According to HSE06-D3//r²SCAN+rVV10, tBuCOOH adsorbed on 4H-SiC(0001), with one OH on each top Si atom (coverage 1.02 per nm², intact) (remark: not checked against measurements; an idealized termination) has an adsorption energy (negative if bound) of -0.72 eV.

At the DFT-r2SCAN level, H at an interstitial site in a-InGaZnO4 (H bound to a pair of Zn atoms at distances of 1.62 and 1.75 Å, q = -1, no O closer to H than the one at 2.34 Å) (remark: a learned potential made the glass; this method's wavenumbers just missed their lab check) shows a highest harmonic wavenumber of H of 1720 cm-1 and a Bader charge of H of -0.45 e.

At the B2GP-PLYP-D3(BJ)//ωB97X-D3(BJ) level, the gas-phase dissociative ionization e⁻ + MoCl3(NH2) → MoCl2(NH2) + Cl⁺ + 2 e⁻ (remark: not checked against measurements) shows a thermochemical threshold energy at 0 K of 16.32 eV.

According to ωB97M(2)//PBE0-D3(BJ), the gas-phase reaction Mo2O4Br4 → 2 MoO2Br2 (remark: not checked against measurements) has a dissociation enthalpy at 298 K of 25.2 kJ/mol.

According to DFT-HSE06, interstitial Fe in diamond cubic Si (Fd-3m) (charge 0, spin 1, about Td symmetry, nucleus: Fe with 10 Si at 2.39 to 2.74 Å, part of the defect and with the most spin) has a net spin on the atom (in its Voronoi cell) of 2.316 electrons, a net s spin on the atom (in its PAW sphere) of 0.011 electrons, a net p spin on the atom (in its PAW sphere) of 0.009 electrons and a net d spin on the atom (in its PAW sphere) of 2.303 electrons.

According to RPBE, CaCu5-type LaCu5 (P6/mmm) (remark: not checked against measurements) has a ballistic conductance per area (across the (0001) plane) of 0.897 ×10¹⁵ S/m², a ballistic conductance per area (across the (10-10) plane) of 0.558 ×10¹⁵ S/m², a ballistic conductance per area (across the (11-20) plane) of 0.572 ×10¹⁵ S/m², a ballistic conductance per area (across the (10-11) plane) of 0.817 ×10¹⁵ S/m² and a ballistic conductance per area (mean over all planes) of 0.717 ×10¹⁵ S/m².

According to DFT-HSE06, a Ge dangling bond (backed by two Si and one Ge) with added H near the interface of SiO2 on relaxed Si0.5Ge0.5(001) (1.4 Å into the Si0.5Ge0.5 from interface 1) (remark: one site in one model; a lower structure may be missing; this method missed its lab check) has a binding energy (positive if bound) relative to a free H atom (charge 0 before and after) of 3.04 eV, a binding energy (positive if bound) relative to a free H atom (Fermi level at the VBM of Si0.5Ge0.5) of 3.01 eV, a binding energy (positive if bound) relative to a free H atom (Fermi level at mid-gap of Si0.5Ge0.5) of 3.04 eV and a binding energy (positive if bound) relative to a free H atom (Fermi level at the CBM of Si0.5Ge0.5) of 2.73 eV.

According to PBEsol ΔSCF on r²SCAN+rVV10 geometries, a surface N atom (bonded to 6 Ti; 2.2 Å below the surface's top heavy atom; one of 12 alike) of TiN(111), with a full layer of O in the places of the next N (remark: its lab check passed, but had no case like this; an idealized termination) has a core-level N 1s binding energy (from the Fermi level, calibrated to one measured line) of 397.35 eV and a core-level N 1s binding-energy shift (relative to the substrate's own line) of -0.08 eV.

According to B3LYP-D4/C-PCM, the second transition state of NH3-aided water attack on the SiO2 model cluster Si(OH)2F-OSi(OH)3 in aqueous solution (Si–O cleavage pathway) (3 further explicit waters, etchant at 1 mol/L, associative path; at this point: 2 H transfers) has a Si-O distance (bond to the leaving group) of 1.653 Å and a magnitude of the imaginary frequency of 785 cm-1.

At the r²SCAN+rVV10//rev-vdW-DF2 level, PH3 adsorbed on Al-terminated θ-CuAl2(001) (remark: the same calculation in rev-vdW-DF2 missed its lab check) shows an adsorption energy (negative if bound) of -0.59 eV.

At the r²SCAN + a Boltzmann size-effect model level, Zr2Si (I4/mcm) (averaged over orientations, single crystal with fully diffuse surfaces) (remark: not checked against measurements; its bulk resistivity comes from a calculation that missed its lab check) shows a thin-film resistivity at 295 K (5 nm thick) of 48.2 μΩ cm, a thin-film resistivity at 295 K (10 nm thick) of 36.8 μΩ cm, a thin-film resistivity at 295 K (20 nm thick) of 30.6 μΩ cm and a thin-film resistivity at 295 K (50 nm thick) of 27.0 μΩ cm.

According to DD-PBE0, an interstitial H2 molecule in amorphous In-Ga-Zn oxide (In:Ga:Zn = 2:2:1) (remark: a learned potential made the glass; not checked against measurements) has a standard deviation over sites beside voids of the lowest single-hop barrier (charge 0, H2 moves to another place) of 0.26 eV and a standard deviation over sites beside voids of the lowest single-hop barrier (charge 0, from H2 to one H on metal and a hydroxyl) of 0.30 eV.

According to r²SCAN on HSE06 geometries, nitrogen on the oxygen site in rutile tin dioxide (charge 0, spin 1/2, about C2v symmetry, nucleus: N with 3 Sn at 2.10 to 2.11 Å, part of the defect and with the most spin) has a quadrupole coupling eQVzz/h of ¹⁴N of 4.26 MHz and a net spin on the atom (in its Voronoi cell) of 0.922 electrons.

At the optB86b-vdW on r²SCAN geometries level, ruthenium diffusing interstitially in HfB2 (hafnium diboride) (P6/mmm) (remark: not checked against measurements) shows a migration barrier (within the (001) plane) of 2.49 eV, a upper bound on the migration barrier (in all three dimensions) of 3.31 eV, an energy of the true interstitial above the lowest form, where it takes a host atom's site of 2.19 eV and a migration barrier as a true interstitial, never resting on a host atom's site of 0.31 eV.

According to PBE0-D3(BJ)//ωB97X-D3(BJ), the gas-phase dissociation MgCl(NCO) → MgCl + NCO (remark: not checked against measurements) has a bond dissociation energy at 0 K of 4.57 eV.

At the r²SCAN+rVV10 level, tetragonal (P42/nmc) HfO2 with Ce on 6.25% of the cation sites (clamped to the polar phase's (111) plane at 0% biaxial strain, in its own lowest orientation, one quasi-random Hf30Ce2O64 cell) shows a density of 10.333 g/cm³ and an effective polar phonon frequency of 148 cm-1.